N2 S1 Sn1 Y4 (P$\bar{6}$m2, hexagonal), neutral yttrium vacancy defect (site 1 of 2), 32-atom cell, chemical potentials of the pure elements | PET-OMAD-S (machine-learned potential) | formation energy: 3.26 eV
As2 In7 Sb5 (C2/m, monoclinic), neutral indium vacancy defect (site 1 of 4), 42-atom cell, chemical potentials of the pure elements | r2SCAN (remark: doubtful) | formation energy: 0.58 eV
Y5Co2Pt (Fmmm), neutral Pt vacancy, 32-atom cell, from the pure elements | PBEsol | formation energy: 3.73 eV
Ag1 Cs1 Mg1 Se2 (C2/m, monoclinic), neutral antisite silver on the magnesium sublattice, 30-atom cell, chemical potentials of the pure elements | LAK (remark: doubtful: it includes the strain energy of another functional's geometry) | formation energy: 3.15 eV
Ag1 Mn1 Pd14 (P4/mmm, tetragonal), neutral palladium vacancy defect (site 3 of 5), 32-atom cell, chemical potentials of the pure elements | r2SCAN | formation energy: 1.43 eV
PtPdAg14 (Amm2), neutral Pt-on-Ag antisite (site 2 of 7), 32-atom cell, from the pure elements | PBEsol | formation energy: -0.06 eV
Ag1 Ca2 Cu3 Sn4 (P$\bar{4}$m2, tetragonal), neutral antisite copper on the tin sublattice (site 1 of 3), 30-atom cell, chemical potentials of the pure elements | PBEsol (remark: doubtful) | formation energy: 0.79 eV
Zr5S8 (R-3m), neutral Zr vacancy (site 2 of 3), 26-atom cell, Zr-rich | HSE06 (remark: doubtful: it includes the strain energy of another functional's geometry) | formation energy: 2.40 eV
Al5 Ga1 N8 Sc2 (Cm, monoclinic), neutral interstitial gallium, 32-atom cell, chemical potentials of the pure elements | WC (remark: doubtful: it includes the strain energy of another functional's geometry) | formation energy: 7.75 eV
Ga8P6AsSb (Amm2), neutral Ga-on-P antisite (site 3 of 3), 32-atom cell, from the pure elements | r2SCAN | formation energy: 2.21 eV
B3 Ir1 (P6$_3$/mmc, hexagonal), neutral boron vacancy defect (6-fold site), supercell size: 32 atoms, chemical potential limit: Ir-rich | MACE-MPA-0 (machine-learned potential) | formation energy: 0.97 eV
Ir3 Rh1 Sr2 (R$\bar{3}$m, rhombohedral), neutral iridium vacancy defect, 24-atom cell, chemical potentials of the pure elements | r2SCAN+SOC | formation energy: 1.40 eV
B3P2As (P3m1), neutral P vacancy (site 1 of 2), 24-atom cell, from the pure elements | PBEsol (remark: doubtful: the cell, or its vacuum, may be too small for this result) | formation energy: 4.97 eV
Ca2 Ga4 Pt1 Zn3 (P$\bar{4}$m2, tetragonal), neutral antisite platinum on the gallium sublattice (site 2 of 3), 30-atom cell, chemical potentials of the pure elements | BLYP (remark: doubtful: it includes the strain energy of another functional's geometry) | formation energy: -1.36 eV
Al1 In6 N8 Sc1 (C2/m, monoclinic), neutral indium vacancy defect (site 2 of 3), 32-atom cell, chemical potentials of the pure elements | MACE-MPA-0 (machine-learned potential) | formation energy: 1.58 eV
Al7 Hf3 Pd2 (C2/m, monoclinic), neutral hafnium vacancy defect (16-fold site), 36-atom cell, chemical potentials of the pure elements | r2SCAN | formation energy: 3.56 eV
C4 Hf5 N1 (C2/m, monoclinic), neutral antisite nitrogen on the carbon sublattice (site 2 of 2), 30-atom cell, chemical potentials of the pure elements | PBEsol | formation energy: -1.94 eV
In2GaAl3P6 (Pm), neutral In interstitial, 24-atom cell, from the pure elements | HSE06 (remark: doubtful: it includes the strain energy of another functional's geometry) | formation energy: 4.39 eV
Ag5 O6 Pb2 (P$\bar{3}$1m, trigonal), neutral interstitial oxygen, 39-atom cell, chemical potentials of the pure elements | optB88-vdW (remark: doubtful: it includes the strain energy of another functional's geometry) | formation energy: 1.15 eV
H2 Pu1 (Fm$\bar{3}$m, cubic), neutral interstitial carbon, supercell size: 24 atoms, chemical potential limit: H-rich | PBEsol (remark: not the ground state; doubtful) | formation energy: 0.29 eV
Al3 Ga1 Sb4 (I$\bar{4}$2m, tetragonal), neutral antisite antimony on the gallium sublattice, 32-atom cell, chemical potentials of the pure elements | MACE-MPA-0 (machine-learned potential) | formation energy: 1.18 eV
Ag10In3SnSb2 (Pm), neutral O interstitial, 32-atom cell, from the pure elements | PBEsol (remark: doubtful: a reported test of magnetic order or of stability may not show what is said of it) | formation energy: -0.87 eV
Cd7 Hg1 S7 Se1 (R3m, rhombohedral), neutral interstitial sulfur, 48-atom cell, chemical potentials of the pure elements | PBEsol | formation energy: 1.31 eV
La8SiSb5 (I-4), neutral La interstitial, 28-atom cell, from the pure elements | r2SCAN | formation energy: 2.15 eV